Calculated properties

| Crystal | Symmetry | Case | Functional | Remark | Result |
|---|---|---|---|---|---|
| TiSi2 | Cmcm | dissolved V, rich limits set by the pure elements or spontaneous vacancies, ignoring other compounds | r²SCAN | this method missed its lab check; this route is in doubt | Q (V_Ti mechanism, equilibrium, Ti-rich, from the most stable site) 8.45 eV; Q (V_Ti mechanism, equilibrium, Si-rich, from the most stable site) 6.12 eV |
| reaction Rh(cod)(Cp)* → Rh(cyclo[CCH2CH2CHCHCH2CH2CH])(Cp)* + H* on Rh(211) precovered with 7.9 NH per nm² | - | 1.78 nm² cell, cod: 1,5-cyclooctadiene | optB88-vdW//rev-vdW-DF2 | the same calculation in rev-vdW-DF2 missed its lab check on clean surfaces' barriers | forward activation barrier from the adsorbed reactant 1.45 eV; E_a,app (from the gas-phase reactant) 0.22 eV |
| orthorhombic Si₂N₂O | No. 36 | aluminum replacing silicon neighboring an oxygen-on-nitrogen antisite defect (Al_Si–O_N), charge -1, spin 1/2, about C1 symmetry, nucleus: N with 3 Si at 1.72 to 1.75 Å, 1.75 Å from the atom with the most spin | HSE06 | this charge is never the stable one | isotropic hyperfine parameter A_iso of ¹⁴N 27.2 MHz; dipolar hyperfine coupling T of ¹⁴N (A∥ = A_iso + 2T) 2.86 MHz; e²Qq/h (¹⁴N) -2.21 MHz; η_EFG 0.20; Voronoi spin population of the atom 0.062 electrons; net s-electron spin within the atom's projector augmented-wave sphere 0.009 electrons |
| monoclinic HfO₂ | - | lanthanum replacing hafnium neighboring zirconium replacing hafnium (La_Hf–Zr_Hf), charge +2, spin 3/2, about C1 symmetry, nucleus: O with 1 O at 2.10 Å and 4 Hf at 2.20 to 2.45 Å, 8.04 Å from the atom with the most spin | HSE06 | - | isotropic ¹⁷O HFCC -25.0 MHz; ¹⁷O dipolar hyperfine coupling T (A∥ = a_iso + 2T) -24.3 MHz; e²qQ/h for ¹⁷O -7.16 MHz; η_EFG 0.06; Voronoi spin population of the atom 0.448 electrons; net s-electron spin within the atom's projector augmented-wave sphere 0.012 electrons |